Within r2SCAN ΔSCF on r2SCAN+rVV10 geometries, a surface Mo atom (bonded to H and 10 Mo, and to C and Ga of the adsorbate; 0.2 Å above the adsorbate-free surface's top heavy atom) beside reacted GaEt3 (split into C4H10Ga (on Mo) and C2H5 (on Mo)) on bare Mo(110) (coverage 0.89 per nm²) (remark: its lab check passed, but had no case like this; other products may be lower) is found to have a Mo 3d5/2 core-electron binding energy (CEBE) from EF on a scale anchored to one measured line of 228.00 eV, a XPS chemical shift of Mo 3d5/2 from the substrate component of 0.10 eV, a ΔBE_initial(Mo 3d5/2) vs. substrate peak of 0.22 eV and a Mo 3d5/2 XPS shift due to final-state effects, measured from the substrate's own peak of -0.12 eV.